Calculated properties

Q: What does HSE give for HfNb (space group Fd-3m) (remark: without LO-TO splitting)?
A: The ω_max(Γ) is 151 1/cm.

Q: What does DFT-LDA give for ZrTi3N2S2 (space group P3m1)?
A: The N(E) within ~0.2 eV of EF is 0.402 states/eV per atom.

Q: What does rVV10 give for HfTiSe2Te2 (space group Pm) ((100) in-plane biaxial strain of +1.5%)?
A: The N(E) within ~0.2 eV of EF is 0.369 states/eV per atom, the strain energy is 3.427 meV atom⁻¹ and the ⟨σ∥⟩ (tension positive) is 1.417 GPa.

Q: What does PET-OMAD-S (machine-learned potential) give for HfZrRu2Bi2 (space group P-4m2)?
A: The incompressibility is 129 GPa.